compound & system & theory & remark & thermodynamically stable charge state over the entire 4H-SiC band gap [e] \\
\hline
Si dangling bond (backed by three C) with B in place of the Si near the interface of nitrided SiO2 on the polar faces of 4H-SiC & interface 1 of nitrided SiO$_{2}$ on Si-face 4H-SiC (0001), 0.7 Å into the 4H-SiC & TASK & one site in one model; shallow levels aren't counted & 0.00 \\
substitutional carbon defect (C_Si) near the Al$_{2}$O$_{3}$-on-SiC interface (4H polytype, (0001) plane) & depth 5.9 Å in 4H-SiC from interface 1, Si-face (0001) 4H-SiC/Al$_{2}$O$_{3}$, 4-fold C-coordinated site & TASK & one site in one model; shallow levels aren't counted & 0.00 \\